{"compound": "diffusion of the pair of substitutional S and a vacancy on Si sites along the Σ3 (111)[1-10] symmetric tilt grain boundary in fluorite NiSi2", "method": "DFT (r2SCAN)", "remark": "not checked against measurements", "defect segregation energy, E_seg, from the NiSi₂ bulk to the boundary (negative for attraction) [eV]": -0.10}